crystal  space group  method  ΔE_f [eV per atom]
Be₂GeN₂O  P4̄m2, no. 115  r²SCAN  -1.5